Q: What does DFT-r2SCAN give for Ba2HIO6 [Cm]?
A: The electrons per atom (filled shells, O 2p) is 5.1 and the band centre from the valence band top (filled shells, O 2p) is -1.99 eV.

Q: What does r2SCAN+rVV10 give for C6H6Br2Cl2CuN4 [P2_1/c]?
A: The electrons per atom (filled shells, Cu 3d) is 9.3, the band centre from the valence band top (filled shells, Cu 3d) is -2.18 eV, the electrons per atom (filled shells, C 2p) is 2.7, the band centre from the valence band top (filled shells, C 2p) is -5.13 eV, the electrons per atom (filled shells, N 2p) is 3.3 and the band centre from the valence band top (filled shells, N 2p) is -5.75 eV.

Q: What does DFT-r2SCAN give for Li3Pt2As [I4_1/amd]?
A: The electrons per atom (filled shells, Pt 5d) is 9.1, the band centre from the Fermi level (filled shells, Pt 5d) is -3.25 eV, the electrons per atom (filled shells, As 4s) is 1.7, the band centre from the Fermi level (filled shells, As 4s) is -11.61 eV, the electrons per atom (filled shells, As 4p) is 4.0 and the band centre from the Fermi level (filled shells, As 4p) is -3.98 eV.

Task: estimate the DFT-r2SCAN result for Ta2GeB [P6_3/mmc].
Answer: electrons per atom (filled shells, Ta 5d) 4.0, band centre from the Fermi level (filled shells, Ta 5d) -3.08 eV, electrons per atom (filled shells, Ge 4s) 1.4, band centre from the Fermi level (filled shells, Ge 4s) -9.02 eV, electrons per atom (filled shells, Ge 4p) 2.8 and band centre from the Fermi level (filled shells, Ge 4p) -3.29 eV

Task: estimate the r2SCAN+rVV10 result for Na3PaU2Se6 [C2/m].
Answer: electrons per atom (filled shells, Pa 6d) 2.5, electrons per atom (filled shells, Pa 5f) 1.8, band centre from the Fermi level (filled shells, Pa 5f) -1.21 eV, electrons per atom (filled shells, U 6d) 2.3, electrons per atom (filled shells, U 5f) 3.0 and band centre from the Fermi level (filled shells, U 5f) -1.00 eV

Task: estimate the DFT-r2SCAN result for Sc8CAs3Se3 [R-3m].
Answer: electrons per atom (filled shells, As 4p) 4.1, band centre from the Fermi level (filled shells, As 4p) -3.29 eV, electrons per atom (filled shells, Se 4p) 4.8 and band centre from the Fermi level (filled shells, Se 4p) -4.81 eV

Task: estimate the DFT-r2SCAN result for MnIr3 [I4/mmm].
Answer: electrons per atom (filled shells, Mn 3d) 5.6, band centre from the Fermi level (filled shells, Mn 3d) -3.03 eV, electrons per atom (filled shells, Ir 5d) 7.9 and band centre from the Fermi level (filled shells, Ir 5d) -3.68 eV

Task: estimate the DFT-r2SCAN result for Sr2Sc2Sn2O [I4/mmm].
Answer: electrons per atom (filled shells, O 2p) 5.1 and band centre from the Fermi level (filled shells, O 2p) -5.51 eV

Task: estimate the DFT-r2SCAN result for La6Ru3Bi [P2_1/m].
Answer: electrons per atom (filled shells, Bi 6s) 1.6, band centre from the Fermi level (filled shells, Bi 6s) -10.55 eV, electrons per atom (filled shells, Bi 6p) 3.7 and band centre from the Fermi level (filled shells, Bi 6p) -2.05 eV

Q: What does r2SCAN+rVV10 give for Zr2VTe4 [C2/m]?
A: The electrons per atom (filled shells, Te 5p) is 4.4 and the band centre from the Fermi level (filled shells, Te 5p) is -3.62 eV.

Q: What does r2SCAN+rVV10 give for C11H17FN8O3 [P-1]?
A: The electrons per atom (filled shells, C 2p) is 2.3, the band centre from the valence band top (filled shells, C 2p) is -6.11 eV, the electrons per atom (filled shells, H 1s) is 0.6, the band centre from the valence band top (filled shells, H 1s) is -6.77 eV, the electrons per atom (filled shells, O 2p) is 4.7 and the band centre from the valence band top (filled shells, O 2p) is -3.48 eV.

Q: What does DFT-r2SCAN give for SrHfTiIr2 [I-4m2]?
A: The electrons per atom (filled shells, Hf 5d) is 3.1, the band centre from the Fermi level (filled shells, Hf 5d) is -2.75 eV, the electrons per atom (filled shells, Ti 3d) is 2.8, the band centre from the Fermi level (filled shells, Ti 3d) is -2.19 eV, the electrons per atom (filled shells, Ir 5d) is 8.1 and the band centre from the Fermi level (filled shells, Ir 5d) is -3.14 eV.

Q: What does DFT-r2SCAN give for Sc2CoPt [Fm-3m]?
A: The electrons per atom (filled shells, Sc 3d) is 1.9, the band centre from the Fermi level (filled shells, Sc 3d) is -2.43 eV, the electrons per atom (filled shells, Co 3d) is 7.8, the band centre from the Fermi level (filled shells, Co 3d) is -2.09 eV, the electrons per atom (filled shells, Pt 5d) is 8.9 and the band centre from the Fermi level (filled shells, Pt 5d) is -4.12 eV.

Q: What does r2SCAN+U give for CrZrF6 [I4/mmm]?
A: The electrons per atom (filled shells, Cr 3d) is 4.2, the band centre from the valence band top (filled shells, Cr 3d) is -1.72 eV, the electrons per atom (filled shells, Zr 4d) is 1.5, the band centre from the valence band top (filled shells, Zr 4d) is -7.33 eV, the electrons per atom (filled shells, F 2p) is 5.6 and the band centre from the valence band top (filled shells, F 2p) is -6.38 eV.

Task: estimate the DFT-r2SCAN result for Sr2Cu3AgGa4 [P-4m2].
Answer: electrons per atom (filled shells, Ga 4p) 2.6 and band centre from the Fermi level (filled shells, Ga 4p) -2.34 eV

Task: estimate the r2SCAN+U result for Li6FeCl8 [I4/mmm].
Answer: electrons per atom (filled shells, Fe 3d) 6.2, band centre from the valence band top (filled shells, Fe 3d) -3.42 eV, electrons per atom (filled shells, Cl 3p) 5.7 and band centre from the valence band top (filled shells, Cl 3p) -2.63 eV

Q: What does DFT-r2SCAN give for Li4Sr2PbSn [Pmm2]?
A: The electrons per atom (filled shells, Sn 5p) is 4.4 and the band centre from the Fermi level (filled shells, Sn 5p) is -1.47 eV.

Task: estimate the DFT-r2SCAN result for SrCaLa2Rh [P4/mmm].
Answer: electrons per atom (filled shells, La 5d) 2.3, band centre from the Fermi level (filled shells, La 5d) -1.46 eV, electrons per atom (filled shells, La 4f) 0.2, band centre from the Fermi level (filled shells, La 4f) -1.85 eV, electrons per atom (filled shells, Rh 4d) 8.4 and band centre from the Fermi level (filled shells, Rh 4d) -2.77 eV

Task: estimate the DFT-r2SCAN result for La2GaAl2 [C2/m].
Answer: electrons per atom (filled shells, Ga 4p) 2.3, band centre from the Fermi level (filled shells, Ga 4p) -2.07 eV, electrons per atom (filled shells, Al 3p) 2.1 and band centre from the Fermi level (filled shells, Al 3p) -1.85 eV

Q: What does DFT-r2SCAN give for Th3P4-type La3S4?
A: The electrons per atom (filled shells, La 5d) is 1.8, the electrons per atom (filled shells, La 4f) is 0.2, the band centre from the Fermi level (filled shells, La 4f) is -3.04 eV, the electrons per atom (filled shells, S 3p) is 4.6 and the band centre from the Fermi level (filled shells, S 3p) is -4.51 eV.

Q: What does DFT-r2SCAN give for Y6Co2Pd [Immm]?
A: The electrons per atom (filled shells, Y 4d) is 2.1, the band centre from the Fermi level (filled shells, Y 4d) is -1.49 eV, the electrons per atom (filled shells, Co 3d) is 7.9, the band centre from the Fermi level (filled shells, Co 3d) is -1.80 eV, the electrons per atom (filled shells, Pd 4d) is 9.3 and the band centre from the Fermi level (filled shells, Pd 4d) is -3.27 eV.

Task: estimate the DFT-r2SCAN result for NbRu4Sn3 [I4/mmm].
Answer: electrons per atom (filled shells, Nb 4d) 4.0, band centre from the Fermi level (filled shells, Nb 4d) -3.71 eV, electrons per atom (filled shells, Ru 4d) 7.6, band centre from the Fermi level (filled shells, Ru 4d) -2.93 eV, electrons per atom (filled shells, Sn 5s) 1.2 and band centre from the Fermi level (filled shells, Sn 5s) -9.23 eV

Q: What does DFT-r2SCAN give for K2Na2IrO4 [P21/c]?
A: The electrons per atom (filled shells, K 3p) is 5.9, the band centre from the valence band top (filled shells, K 3p) is -13.67 eV, the electrons per atom (filled shells, Ir 5d) is 6.6, the band centre from the valence band top (filled shells, Ir 5d) is -3.71 eV, the electrons per atom (filled shells, O 2p) is 5.1 and the band centre from the valence band top (filled shells, O 2p) is -2.89 eV.

Task: estimate the DFT-r2SCAN result for Ho2Al3Ge4 [Cmce].
Answer: electrons per atom (filled shells, Ho 5d) 2.2, band centre from the Fermi level (filled shells, Ho 5d) -3.43 eV, electrons per atom (filled shells, Al 3p) 1.9, band centre from the Fermi level (filled shells, Al 3p) -5.43 eV, electrons per atom (filled shells, Ge 4s) 1.3 and band centre from the Fermi level (filled shells, Ge 4s) -8.95 eV

Q: What does r2SCAN+rVV10 give for C8H3F2MnO5 [P2_1/c]?
A: The electrons per atom (filled shells, O 2p) is 4.4, the band centre from the valence band top (filled shells, O 2p) is -6.03 eV, the electrons per atom (filled shells, F 2p) is 5.4 and the band centre from the valence band top (filled shells, F 2p) is -5.15 eV.

Q: What does r2SCAN+rVV10 give for K2Np2Se5 [Cmce]?
A: The electrons per atom (filled shells, K 3p) is 6.0, the electrons per atom (filled shells, Np 6d) is 2.3, the electrons per atom (filled shells, Np 5f) is 4.0 and the electrons per atom (filled shells, Se 4p) is 4.6.

Task: estimate the DFT-r2SCAN result for Ti2NbC2 [C2/c].
Answer: electrons per atom (filled shells, Ti 3d) 2.8, band centre from the Fermi level (filled shells, Ti 3d) -2.39 eV, electrons per atom (filled shells, Nb 4d) 4.0, electrons per atom (filled shells, C 2p) 3.3 and band centre from the Fermi level (filled shells, C 2p) -3.72 eV

Task: estimate the DFT-r2SCAN result for Ti4AuSiN2 [P-6m2].
Answer: electrons per atom (filled shells, Ti 3d) 2.8, band centre from the Fermi level (filled shells, Ti 3d) -2.87 eV, electrons per atom (filled shells, Au 5d) 9.6, band centre from the Fermi level (filled shells, Au 5d) -5.02 eV, electrons per atom (filled shells, Si 3p) 2.9 and band centre from the Fermi level (filled shells, Si 3p) -3.82 eV

Q: What does r2SCAN+rVV10 give for Y5Si2Te2 [Cmce]?
A: The electrons per atom (filled shells, Te 5p) is 4.5 and the band centre from the Fermi level (filled shells, Te 5p) is -4.34 eV.

Task: estimate the DFT-r2SCAN result for Pd4InBi [C2/m].
Answer: electrons per atom (filled shells, Bi 6s) 1.8, band centre from the Fermi level (filled shells, Bi 6s) -10.97 eV, electrons per atom (filled shells, Bi 6p) 3.0 and band centre from the Fermi level (filled shells, Bi 6p) -3.78 eV

Task: estimate the DFT-r2SCAN result for SrSnB2S6 [R-3].
Answer: electrons per atom (filled shells, Sn 5s) 1.2, band centre from the valence band top (filled shells, Sn 5s) -7.77 eV, electrons per atom (filled shells, Sn 5p) 1.9, electrons per atom (filled shells, B 2p) 2.3, electrons per atom (filled shells, S 3p) 4.6 and band centre from the valence band top (filled shells, S 3p) -2.25 eV

Q: What does r2SCAN+rVV10 give for Ga(NO2)(NO3)4 [I-4]?
A: The electrons per atom (filled shells, O 2p) is 4.3 and the band centre from the valence band top (filled shells, O 2p) is -3.47 eV.